r²SCAN+rVV10 gives butanal adsorbed on amorphous SiO2 with 2.1 OSiMe3 and 2.1 OH per nm² (non-dissociative adsorption, θ = 0.69 nm⁻²) (remark: one small patch, and a learned potential made the glass; the surface is metastable, as it has a lower form; at best metastable, as a reacted form is lower in r2SCAN+rVV10) a slab deformation energy of 0.24 eV, a deformation energy of the adsorbate of 0.04 eV, an interaction energy of adsorbate and substrate frozen in their adsorbed geometries of -1.00 eV and a nonlocal dispersion contribution to the adsorption energy of -0.41 eV.